First-principles data

Task: estimate the optB88-vdW result for Sn substituting for Al in YPt2Al3 [P-3m1] (1 in 27) (remark: doubtful: it includes the strain energy of another functional's geometry).
Answer: substitution energy 1.5 eV

Q: What does BLYP give for the In_Mg defect in ZrHf₂Mg [P4mm, tetragonal] (sublattice concentration 1/9) (remark: doubtful: it includes the strain energy of another functional's geometry)?
A: The substitution energy is -0.5 eV.

Q: What does rMS-RPBEl give for V substituting for Ti (next to 3 C) in Ti4Ga2CN [P-3m1] (1 in 16) (remark: doubtful: it includes the strain energy of another functional's geometry)?
A: The substitution energy is 0.5 eV.

Task: estimate the LDA result for Se substituting for O in La2OS2 [Ibam] (1 in 6) (remark: doubtful: it includes the strain energy of another functional's geometry).
Answer: substitution energy 5.6 eV

Q: What does r2SCAN give for the As_Te defect in SnPd₇P₂Te₂ [I4/mmm, tetragonal] (sublattice concentration 1/4)?
A: The substitution energy is 0.6 eV.

Task: estimate the HSE06 result for the Ca_La defect (15-fold site) in Sn₅Pd₂La₄ [C2/m, monoclinic] (sublattice concentration 1/12).
Answer: substitution energy 0.9 eV

Q: What does LDA give for the Ir_Ru defect (6-fold site) in Ru₇Sc₄Ge₆ [Im-3m, cubic] (sublattice concentration 1/14)?
A: The substitution energy is -0.6 eV.

Q: What does rVV10 give for Br substituting for S in HfSTe [P21/m] (1 in 8)?
A: The substitution energy is 0.4 eV.

Q: What does PBEsol give for the In_Zn defect (6-fold site) in Zn₅Sr [P6/mmm, hexagonal] (sublattice concentration 1/30)?
A: The substitution energy is 0.3 eV.

Task: estimate the r2SCAN result for the As_Ge defect in Al₃ZnCa₃Ge₂ [P31m, trigonal] (sublattice concentration 1/6).
Answer: substitution energy -0.8 eV

Q: What does r2SCAN give for Ti substituting for V (6-fold site) in NbV2 [P63/mmc] (1 in 24)?
A: The substitution energy is 0.6 eV.

Task: estimate the PBEsol result for Si substituting for As (next to 4 Ga) in InGa2P2As [Pmm2] (1 in 4).
Answer: substitution energy 1.4 eV

Task: estimate the r²SCAN+D3(BJ)-ATM+SOC result for Bi substituting for P in Nb5B2P [Fmmm] (1 in 4) (remark: doubtful: it includes the strain energy of another functional's geometry).
Answer: substitution energy 4.5 eV

Task: estimate the PET-OMAD-S (machine-learned potential) result for the Pt_Ir defect (site 2 of 3) in NiIr₄La₂Ge₃ [P-4m2, tetragonal] (sublattice concentration 1/12).
Answer: substitution energy -0.3 eV

Q: What does LDA give for As substituting for Se (site 1 of 3) in In4Se3S [Imm2] (1 in 12) (remark: doubtful: it includes the strain energy of another functional's geometry)?
A: The substitution energy is 1.5 eV.

Q: What does HSE06 give for Rh substituting for Ge (site 1 of 3) in CaGe2O5 [P-1] (1 in 8) (remark: doubtful: two programs disagree under PBEsol)?
A: The substitution energy is 3.1 eV.

Task: estimate the HSE06 result for B substituting for N in AgNCO [R-3] (1 in 12).
Answer: substitution energy 0.0 eV

Task: estimate the PBEsol result for the Cl_C defect in GaHf₄GeC₂ [P-6m2, hexagonal] (sublattice concentration 1/8).
Answer: substitution energy 2.1 eV

Task: estimate the PBEsol result for the Pd_Co defect (next to 8 Co and 4 Fe) in Ni₂Co₂Fe [I4mm, tetragonal] (sublattice concentration 1/18).
Answer: substitution energy 0.3 eV

Task: estimate the OFR2 result for the Nb_Te defect in Fr₄TeO₅ [I4, tetragonal] (sublattice concentration 1/4) (remark: doubtful: it includes the strain energy of another functional's geometry).
Answer: substitution energy -4.8 eV

Q: What does PBEsol give for Br substituting for I (site 2 of 2) in a sheet of Bi2SSeI2 (1 in 12)?
A: The substitution energy is -0.3 eV.

Task: estimate the optPBE-vdW result for the In_Al defect in Al₂SrSe₄ [Cccm, orthorhombic] (sublattice concentration 1/16) (remark: doubtful: it includes the strain energy of another functional's geometry).
Answer: substitution energy 1.3 eV

Task: estimate the PET-OMat-S (machine-learned potential) result for Zn substituting for Ag in AgSe2O5 [P-1] (1 in 4) (remark: doubtful: it includes the strain energy of another functional's geometry).
Answer: substitution energy -2.4 eV

Q: What does HSE06 give for the As_Al defect (site 2 of 3) in Al₅W [P6₃22, hexagonal] (sublattice concentration 1/40) (remark: doubtful)?
A: The substitution energy is 0.9 eV.

Q: What does N12 give for the Fe_Pt defect (next to 8 Nb and 4 Pt) in Pt₃Nb₂ [C2/m, monoclinic] (sublattice concentration 1/21) (remark: doubtful: it includes the strain energy of another functional's geometry)?
A: The substitution energy is 1.5 eV.

Q: What does HSE06 give for the In_Nb defect in a sheet of NbTe₂ (niobium(IV) telluride) (sublattice concentration 1/12) (remark: doubtful: it includes the strain energy of another functional's geometry)?
A: The substitution energy is 1.8 eV.

Task: estimate the r2SCAN result for Ni substituting for Pd in PdAu2Sn3 [R-3c] (1 in 4).
Answer: substitution energy 0.8 eV

Task: estimate the HSE06 result for the Sb_Sn defect in SnGa₅Sr₃Ba₂ [P-6m2, hexagonal] (sublattice concentration 1/4) (remark: doubtful).
Answer: substitution energy -0.9 eV

Task: estimate the BEEF-vdW result for Al substituting for In in SrMg5In2 [Immm] (1 in 6).
Answer: substitution energy 0.3 eV

Q: What does HSE06 give for Re substituting for Mg in Mg2SiO4 [Fd-3m] (1 in 8) (remark: doubtful: it includes the strain energy of another functional's geometry)?
A: The substitution energy is 6.7 eV.

Q: What does PBEsol give for Cl substituting for C (site 1 of 2) in 4H-SiC [P63mc] (1 in 16)?
A: The substitution energy is 4.2 eV.

Q: What does PBEsol give for the Mg_Li defect in BeLiSb [Cmc2₁, orthorhombic] (sublattice concentration 1/8)?
A: The substitution energy is 1.6 eV.